Task: estimate the PBEsol ΔSCF on r2SCAN+rVV10 geometries result for a surface Al atom (bonded to 3 O, and to C of the adsorbate; 0.7 Å above the adsorbate-free surface's top heavy atom) beside reacted SiMe3F (split into C2H6FSi (on Al and O) and CH3 (on Al)) on pristine α-Al2O3(0001) (coverage 0.73 per nm²) (remark: its lab check passed, but had no case like this; other products may be lower).
Answer: Al 2p3/2 core-level shift with respect to the substrate line -0.50 eV